DFT results

crystal, space group, case, method, remark, result
MnP-type nickel monosilicide, -, "(001) surface, 8.4 Å slab", PBEsol, -, mean density of states in a window of roughly ±0.2 eV centred on EF 0.527 states/eV per atom
Au3Li, Pm-3m, "(111) surface, 4.6 Å film", PBEsol, doubtful, mean density of states in a window of roughly ±0.2 eV centred on EF 0.259 states/eV per atom
AlNb2C MAX phase, -, "(11-20) surface, 6.2 Å slab", PBEsol, -, mean density of states in a window of roughly ±0.2 eV centred on EF 0.717 states/eV per atom
CoNiAs2, P-3m1, "(11-20) surface, 7.2 Å film", PBEsol, -, mean density of states in a window of roughly ±0.2 eV centred on EF 0.645 states/eV per atom
Ti-W compound TiW4, R-3m, "(0001) surface, 13.8 Å slab", PBE, -, mean density of states in a window of roughly ±0.2 eV centred on EF 0.684 states/eV per atom
WTiSi2, P-6m2, -, PBE, -, mean density of states in a window of roughly ±0.2 eV centred on EF 0.436 states/eV per atom; average band velocity magnitude at EF 4.433 10⁵ m/s; G_Hill 82.27 GPa; Young's modulus (Voigt–Reuss–Hill average) 212.5 GPa; C11 222.4 GPa; C12 110.3 GPa
rutile ruthenium(IV) oxide, -, "(100) surface, 8.9 Å slab", PBEsol, -, mean density of states in a window of roughly ±0.2 eV centred on EF 0.548 states/eV per atom
L12 PdAu3, Pm-3m, "(111) surface, 9.5 Å film", PBEsol, doubtful, mean density of states in a window of roughly ±0.2 eV centred on EF 0.401 states/eV per atom
NbSi3C4, P3m1, -, PBEsol, -, mean density of states in a window of roughly ±0.2 eV centred on EF 0.316 states/eV per atom; G_Hill 103.6 GPa; Young's modulus (Voigt–Reuss–Hill average) 267.2 GPa; C11 424.6 GPa; C12 114.0 GPa; C13 85.10 GPa
delta′-dititanium nitride, -, "(001) surface, 6.6 Å slab", PBEsol, -, mean density of states in a window of roughly ±0.2 eV centred on EF 0.698 states/eV per atom
L21 InAu2Sc, -, "(110) surface, 7.1 Å slab", PBEsol, doubtful, mean density of states in a window of roughly ±0.2 eV centred on EF 0.640 states/eV per atom
Rh, Fm-3m, "(311) surface, 6.8 Å film", BLYP, -, mean density of states in a window of roughly ±0.2 eV centred on EF 1.978 states/eV per atom
copper (Cu), -, "thin film exposing the (110) face, thickness ~9 Å, Au replacing the outermost Cu atoms", PBEsol, doubtful, mean density of states in a window of roughly ±0.2 eV centred on EF 0.283 states/eV per atom
GeSi4C, Cm, -, rSCAN, -, mean density of states in a window of roughly ±0.2 eV centred on EF 0.050 states/eV per atom
Fe3CoB2, Fmm2, "(110) surface, 7.2 Å film", LDA, -, mean density of states in a window of roughly ±0.2 eV centred on EF 0.852 states/eV per atom; spin polarization ratio near the Fermi energy -34.37 %; largest local magnetic moment (spin contribution) 2.515 μB
Ni5Ag2, C2/m, "(100) surface, 15.3 Å film", PBE, -, mean density of states in a window of roughly ±0.2 eV centred on EF 1.378 states/eV per atom; spin polarization ratio near the Fermi energy -69.47 %; largest local magnetic moment (spin contribution) 0.714 μB
W2MoSi6 (tungsten molybdenum silicide), I4/mmm, "(110) surface, 9.1 Å slab", r2SCAN, -, mean density of states in a window of roughly ±0.2 eV centred on EF 0.410 states/eV per atom
orthorhombic copper monosulfide, -, "(001) surface, 5.5 Å slab", PBE, -, mean density of states in a window of roughly ±0.2 eV centred on EF 0.649 states/eV per atom
Ti3CN2, P-3m1, "(10-10) surface, 10.5 Å slab", PBE, -, mean density of states in a window of roughly ±0.2 eV centred on EF 0.405 states/eV per atom
VTi2CN2, P3m1, "(11-20) surface, 4.4 Å slab", r2SCAN, -, mean density of states in a window of roughly ±0.2 eV centred on EF 0.496 states/eV per atom
NiTiGeSi, Pmn21, -, RPBE, -, mean density of states in a window of roughly ±0.2 eV centred on EF 0.340 states/eV per atom
Cu2Ca3O4Cl2, I4/mmm, "(101) surface, 7.6 Å slab", LDA, -, mean density of states in a window of roughly ±0.2 eV centred on EF 0.434 states/eV per atom
lanthanum monoselenide (LaSe), -, "thin film exposing the (001) face, thickness ~9 Å, Lu replacing the outermost La atoms", r2SCAN, -, mean density of states in a window of roughly ±0.2 eV centred on EF 0.387 states/eV per atom
titanium monosilicide (TiSi), Cmmm, "(010) surface, 8.4 Å slab", revPBE, -, mean density of states in a window of roughly ±0.2 eV centred on EF 0.860 states/eV per atom